DFT results

Ba1 O2 S1 Ti1 (P4/mmm) was studied in TPSS (remark: doubtful: it includes the strain energy of another functional's geometry), where its mixing energy relative to BaTiO₃ and BaTiS₃ in the Pm3̄m structure equals 241.3 meV atom⁻¹. Within TPSS, Ba2Ti2S5O (I4/mmm) (remark: doubtful: it includes the strain energy of another functional's geometry) is found to have a mixing energy relative to BaTiO₃ and BaTiS₃ in the Pm3̄m structure of 37.22 meV atom⁻¹.